| formula | case | functional | remark | net spin magnetic moment in charge state +2 [μ_B] |
|---|---|---|---|---|
| magnesium substituting for gallium together with added hydrogen near the amorphous SiO2/amorphous InGaZnO4 interface | 2.7 Å into the amorphous InGaZnO4 from interface 1 | HSE | one site in one model | 0.00 |